Computed values

PbCdS2 (space group P3m1) | PW91 | m$_{e}$* 0.42 m_0
Ruddlesden–Popper Sr3Ti2O7 (space group I4/mmm), -1% biaxial strain in the (001) plane | PBE | m$_{e}$* 0.61 m_0
GaH$_{2}$O$_{4}$Y (space group No. 6), (001) biaxial strain, ε = -3% | GLLB-SC | m$_{e}$* 0.44 m_0
MgO$_{3}$Si (space group No. 8) | PBEsol | m$_{e}$* 0.38 m_0
SnSiC2 (space group P3m1) | PW91 | m$_{e}$* 0.32 m_0
GaSe, 2D slab | PBE+D3(BJ) | m$_{e}$* 0.16 m_0
N$_{4}$Sn$_{3}$ (space group No. 220) | optB86b-vdW (remark: doubtful: the gap is so narrow that the bands may be inverted) | m$_{e}$* 0.12 m_0
CsTlBr2 (space group P-3m1) | PBE | m$_{e}$* 0.42 m_0
O$_{6}$SnSrTi$_{2}$ (space group No. 99) | PBE (remark: doubtful) | m$_{e}$* 0.73 m_0
KLuTe$_{2}$ (space group No. 140), in the unit cell of LuTlTe$_{2}$ | PBEsol | m$_{e}$* 1.05 m_0
AlInO$_{4}$Zn (space group No. 160), +2% biaxial strain in (0001), no Poisson relaxation | PBE | m$_{e}$* 0.23 m_0
GeN$_{2}$Zn (space group No. 166) | PBE+D3(BJ) | m$_{e}$* 0.39 m_0
BaO$_{6}$SrZr$_{2}$ (space group No. 160) | PBEsol (remark: doubtful) | m$_{e}$* 0.58 m_0
ScGa3O6 (space group R3) | r²SCAN | m$_{e}$* 0.34 m_0
AlAs$_{4}$Ga$_{3}$ (space group No. 156) | PBEsol | m$_{e}$* 0.05 m_0
GeSc$_{2}$Te$_{4}$ (space group No. 119) | r²SCAN | m$_{e}$* 0.45 m_0